Calculated properties

Within DFT-r2SCAN, a defect pair of a gallium dopant on a silicon site and the hydrogen interstitial in α-quartz SiO2 (P3_221, no. 154) (total magnetic moment 0 μB for q = 0 and 1 μB for q = -1) (remark: it has rearranged away from the named sites; one charge is never the lowest (negative U); one vibration describes it poorly; such values missed their lab check) is found to have a Huang–Rhys factor S for relaxation in charge state 0 from the geometry of charge state -1 of 73, an effective phonon energy at charge 0, 0/-1 configuration coordinate of 33 meV, an effective phonon energy at charge -1, 0/-1 configuration coordinate of 31 meV and an emission linewidth at 0 K for hole capture by the -1 charge state of 0.59 eV.
Within DD-r²SCAN, the cobalt interstitial in monoclinic HfO2 (total magnetic moment 0 μB for q = -1 and 1 μB for q = -2) (remark: one charge is never the lowest (negative U); one vibration describes it poorly; such values missed their lab check) is found to have a Huang–Rhys factor S for relaxation in charge state -1 from the geometry of charge state -2 of 54, an effective phonon energy at charge -1, -1/-2 configuration coordinate of 35 meV and an effective phonon energy at charge -2, -1/-2 configuration coordinate of 25 meV.